DFT results

When ordered Mo₀.₅W₁.₅Ta [Cmm2] is calculated with optPBE-vdW, the volume is 17 Å³ per atom. When Au₂Bi₃Ca₆Cu [Immm] is calculated with PBEsol, the formation enthalpy is -0.7 eV/atom. We ran PBEsol+D3(BJ) on Ca₃Sn [Pm3̄m] and found that its volume is 29 Å³ per atom. We ran HSE06 on Al₂CNOSc [R3̄m] (+3% uniaxial deformation along [112̄0]) and found that its calculated energy band gap is 1.0 eV.